Calculated properties

According to PBEsol+D3, the (11-20) surface of CsAuF6 in R-3m (8.1 Å film) has an ionization potential (IP) of 8.57 eV.
According to DFT-r2SCAN, the (11-20) surface of YGaSe2 in R-3m (10.1 Å film) has an ionization potential (IP) of 4.00 eV.
According to DFT-r2SCAN, the (11-20) surface of rhombohedral KHS in #160 (7.4 Å slab) has an ionization potential (IP) of 4.95 eV.
According to DFT (LDA), the (001) surface of monoclinic MgSnGe2O6 in #15 (5.4 Å slab) has an ionization potential (IP) of 6.70 eV.
According to r2SCAN+D3(BJ)-ATM, the (100) surface of tetragonal Mg2CdZn2S5 in #119 (5.9 Å slab) has an ionization potential (IP) of 6.14 eV.
According to mBEEF, the (11-20) surface of rhombohedral Cs2SnHgBr6 in #148 (12.0 Å slab) has an ionization potential (IP) of 5.96 eV.
According to DFT-HSE06, the (11-20) surface of ZnAlAsSe in R3m (6.0 Å film) has an ionization potential (IP) of 6.00 eV.
At the DFT-HSE06 level, the (001) surface of monoclinic Rb2VSe5 in #5 (9.8 Å slab) (remark: not the ground state; doubtful: the cell isn't fully relaxed) shows an ionization potential (IP) of 4.30 eV.
According to MS0, a 2D sheet of In2S2Se has an ionization potential (IP) of 6.81 eV.
At the DFT-PBEsol level, the (010) surface of monoclinic FeBi2SnO6 in #14 (12.0 Å slab) shows an ionization potential (IP) of 4.10 eV.
According to DFT-PBEsol, Se incorporated on the P sublattice (SeP) in a sheet of LiAlP2S6 (1 of 8 replaced) (remark: doubtful) has an ionization potential (IP) of 5.52 eV.
At the TASK level, a 2D sheet of tetragonal PH4Br in #129 (thickness of 3 layers) shows an ionization potential (IP) of 7.49 eV.
According to MVS, a 2D sheet of monoclinic HgTeSe2 in #12 (thickness of 5 layers) has an ionization potential (IP) of 5.38 eV.
At the DFT-PBEsol level, the (110) surface of cubic Fr2TlRhF6 in #225 (13.1 Å slab) shows an ionization potential (IP) of 4.60 eV.
At the r2SCAN+D3(BJ) level, a 2D sheet of monoclinic NbSe2I2 in #12 (thickness of 2 layers) shows an ionization potential (IP) of 5.38 eV.
According to DFT-HSE06, the (110) surface of MgVO3 in Cmcm (18.6 Å film) has an ionization potential (IP) of 5.73 eV.